Computed values

Q: What does r2SCAN meta-GGA give for eta carbide (CFe2)?
A: The percent expansion of the a axis for 1% volume expansion is 0.36, the per cent change in b-axis length for a unit-cell volume change of 1 per cent is 0.32 and the percentage change in lattice constant c for a volume change of 1% is 0.32.